Calculated properties

Crystal & Symmetry & Theory & Mean distance from Al to its 5 nearest neighbours [Å] \\
\hline
Al$_3$GaRh$_4$Y$_2$ & Amm2 & r²SCAN & 2.452 \\
AlGaGe$_2$Sr$_2$Zn$_4$ & Amm2 & r²SCAN & 2.576 \\